Calculated properties

Q: What does RPBE give for an ordered alloy with Ag on 1 of 16 W sites in tungsten (Im3̄m) (charge-neutral W₁₅Ag cell with Pm-3m symmetry, uniaxial tensile loading along [100], all other stress components relaxed to zero) (remark: not checked against measurements; earlier instabilities weren't tested)?
A: The ideal tensile strength (ITS, first local maximum in true stress) is 20.0 GPa, the engineering tensile strain at peak stress is 15 % and the relative change in ideal tensile strength (ITS) compared with the undoped material is -27.1 %.

Task: estimate the DFT (PBEsol) result for the Σ3 (22-1)/(001)[1-10] asymmetric tilt grain boundary in fcc Cu (cutoff 450 eV, 42-site bicrystal, shortest transverse dimension 2.5 Å, GBs spaced 13 Å, strained in tension along the normal at 0 K with transverse lattice vectors frozen) (remark: not checked against measurements; usually a few % past an instability).
Answer: ideal tensile strength σ_max (peak normal stress) 22.7 GPa

Task: estimate the RPBE result for an ordered alloy with S on 1 of 8 N sites in titanium nitride (Fm3̄m) (neutral Ti8N7S cell of symmetry Fm-3m, in tension along [100], other stresses relaxed) (remark: not checked against measurements; earlier instabilities weren't tested; the pure host has one before its peak).
Answer: ideal tensile strength (ITS, first local maximum in true stress) 24.4 GPa, engineering tensile strain at peak stress 15 % and relative change in ideal tensile strength (ITS) compared with the undoped material -7.8 %